First-principles data

Calculations on Sc4AlInN6 (space group C2/m) with LDA (remark: doubtful: it includes the strain energy of another functional's geometry) yield an energy of formation of -1.79 eV per atom. With PET-MAD-S 1.6+D3(BJ) (machine-learned potential), we obtain for orthorhombic InAlN2 (space group Pna2_1, No. 33) an energy of formation of -0.92 eV per atom. Calculations on tetragonal Hf2Au (space group I4/mmm, No. 139) with PBEsol yield an energy of formation of -0.46 eV per atom. With rev-vdW-DF2, we obtain for trigonal Sc2Ge2Te5 (space group P-3m1, No. 164) (P-3m1 ordering, 43% unlike pairs) an energy of formation of -0.69 eV per atom. Calculations on a freestanding sheet of stannous sulfide with PET-OMAD-S (machine-learned potential) yield an energy of formation of -0.41 eV per atom. Calculations on orthorhombic LuHf2NbO8 (space group Cmm2, No. 35) with r²SCAN (remark: doubtful: it includes the strain energy of another functional's geometry) yield an energy of formation of -3.56 eV per atom. With PET-MAD-S 1.6 (machine-learned potential), we obtain for hexagonal LaRu3Si2 (space group P6/mmm, No. 191) an energy of formation of -0.68 eV per atom. Calculations on trigonal HfMoN2 (space group P-3m1, No. 164) (P-3m1 ordering, 8% unlike pairs) with WC (remark: doubtful: it includes the strain energy of another functional's geometry) yield an energy of formation of -1.22 eV per atom.